First-principles data

* gas-phase abstraction Rh(MeCp)(chd) + H → Rh(cyclo[CH2CHCHCHCHCH])(MeCp) + H2, chd: 1,3-cyclohexadiene: ωB97M-V//ωB97X-D3(BJ) Eckart tunneling correction factor for the highest transition state at 100 °C 2.3, Eckart tunneling correction factor for the highest transition state at 200 °C 1.7, Eckart tunneling correction factor for the highest transition state at 300 °C 1.5, Eckart tunneling correction factor for the highest transition state at 400 °C 1.3
* model 4 of a 4H-SiC slab with SiO₂-covered polar surfaces, Si atom (bonded to 3 C at 1.84 to 1.87 Å and 1 O at 1.85 Å; bonded to the added O; 3.3 Å into the 4H-SiC from the interface at the Si face (0001) of 4H-SiC) at a regular C-C bond with added O (charge +2; 0.9 Å into the 4H-SiC from the interface at the Si face (0001) of 4H-SiC) in a stack: HSE06 ΔSCF (remark: atoms' shifts narrowly missed their lab check; one small model of the interface; atoms move off their sites; the passivant doesn't stay bonded at the defect; a bond of the stack has broken; the named bond stays whole, and another breaks; the frozen core made Si's shifts 12% too large in test molecules) Si 2p core-level shift relative to the same atom in the defect-free structure 1.99 eV
* interstitial H near the interface of SiO2 on relaxed Si0.75Ge0.25(001), 8.6 Å into the Si0.75Ge0.25 from interface 1, bonded to 2 Si at charge +1, bonded to 1 Si at charge -1: TASK (remark: one site in one model; a metastable level in HSE06; its depth differs with its charge; the same calculation in HSE06 missed its lab check) Et − Ev (0/-1), Si₀.₇₅Ge₀.₂₅ 0.20 eV
* [Ru(C₂H₇NO)(OH)(H₂O)₄]+ in aqueous media, octahedral, singlet, ligand bound by 1 amine N, protonated at alcohol O; ligand, in any protonation state: ethanolamine: ωB97M-V/SMD//B3LYP-D4 with 12 explicit outer waters total outer-water charge (IAO) 0.13 e
* rhombohedral YOF in R-3m, No. 166, Se_F defect: DD-RSH-CAM (remark: an unsure finite-size correction; the host's gap may be too wide; this method missed its lab check) ε(5+/1+) − Ev 3.14 eV, Ec − ε(5+/1+) 5.38 eV
* β-Ga2O3 in C2/m, Ca on Ga's site next to F on O's site, charge +1, spin 1/2, on the O site with 3 Ga at a mean 1.91 Å and the Ga site with 6 O at a mean 2.00 Å, about C1 symmetry, nucleus: Ga with 6 O at 1.93 to 2.07 Å, 2.07 Å from the atom with the most spin: HSE06 hybrid DFT (remark: the isotropic part lacks core polarization) ⁶⁹Ga isotropic hyperfine coupling -43.3 MHz, dipolar hyperfine coupling T(⁶⁹Ga) (A∥ = A_iso + 2T) -0.53 MHz
* amorphous Ga-Zn oxide (Ga:Zn = 1:5), Ga atom (neighbours O at 1.83, 1.85 and 1.90 Å; H at 1.65 Å; nearest metal Ga at 3.09 Å; 1.65 Å from the defect) at an O vacancy holding one H (charge +1; as H on metal; the missing O was bonded to 1 Ga and 2 Zn; nearest metals Ga at 1.8 Å, Zn at 1.9 Å, Zn at 2.4 Å, Zn at 3.3 Å and Zn at 3.6 Å): HSE06 ΔSCF on r2SCAN geometries (remark: not checked against measurements; a learned potential made the glass; without the cell's charged background, about 0.2 eV higher per unit of positive charge) ΔBE(Ga 2p) relative to the Ga mean in the defect-free film 0.46 eV
* amorphous InZnO_x (In/Zn = 2/1), O atom (neighbours Zn at 1.88 Å (which has 4 O), In at 2.09 Å (5 O), In at 2.13 Å (6 O); 3.49 Å from the defect) at an O vacancy (charge +2; the missing O was bonded to 3 In; nearest metals In at 2.1 Å, In at 2.5 Å, In at 2.8 Å, Zn at 3.0 Å and Zn at 3.3 Å): LAK with a full core hole on r2SCAN geometries (remark: such values missed their lab check; a learned potential made the glass; includes a lasting rearrangement of the glass) E_onset(with defect) − E_onset(without defect) for the same atom's O K-edge absorption -0.42 eV, centre-of-gravity shift of the O K-edge absorption spectrum with respect to the same atom in the defect-free cell -0.19 eV